Calculated properties

At the vdW-DF-cx level, the (010) surface plane of orthorhombic Sc-Ir-Co compound Sc₆IrCo₅ (No. 65) (slab thickness = 13.1 Å) shows a net spin moment of 0.07 Bohr magnetons per atom. At the DFT-PBEsol level, EuRh2Ge2 (I4/mmm) shows a net spin moment of 1.38 Bohr magnetons per atom. According to optB88-vdW, the (101̄0) surface plane of hexagonal Mn-Ni compound MnNi₅ (No. 189) (slab thickness = 11.1 Å) has a net spin moment of 1.08 Bohr magnetons per atom. According to DFT-HSE06, the (110) surface plane of tetragonal Fe-Pt-Pd-Ni compound Fe₅Pt₃PdNi (No. 99) (slab thickness = 5.6 Å) has a net spin moment of 1.90 Bohr magnetons per atom.